Calculated properties

formula; space group; system; method; result
(010)-oriented monoclinic Y₂ScZr₃N₆ surface; #12; film 14.7 angstroms in thickness; HISS+SOC; density of states within about 0.2 eV of the Fermi energy 0.308 states/eV per atom
CoPtPdNi; I-4m2; (100) surface, 7.5 Å film; SOGGA; "density of states within about 0.2 eV of the Fermi energy 1.495 states/eV per atom; DOS spin polarization near EF -65.87 %; maximum spin magnetic moment on a single atom 2.067 μ_B"
(010)-oriented orthorhombic Sc₂Pt₄AlGe surface; #38; film 5.3 angstroms in thickness; GGA-PBEsol; density of states within about 0.2 eV of the Fermi energy 0.571 states/eV per atom
(110)-oriented cubic ScAgZn₂ surface; #225; film 18.0 angstroms in thickness; HSE; density of states within about 0.2 eV of the Fermi energy 0.282 states/eV per atom
Sc3SeS2; Immm; (100) surface, 3.7 Å film; LDA; density of states within about 0.2 eV of the Fermi energy 0.705 states/eV per atom
(001)-oriented orthorhombic BaNiGa₂ surface; #63; film 7.1 angstroms in thickness; GGA-PBEsol; density of states within about 0.2 eV of the Fermi energy 0.594 states/eV per atom
W2Mo8Cr; C2/m; (001) surface, 13.4 Å film; HSE; density of states within about 0.2 eV of the Fermi energy 0.547 states/eV per atom
(001)-oriented tetragonal Ni₈Sb surface; #139; film 7.2 angstroms in thickness; MVS; "density of states within about 0.2 eV of the Fermi energy 1.586 states/eV per atom; DOS spin polarization near EF -72.88 %; maximum spin magnetic moment on a single atom 0.669 μ_B"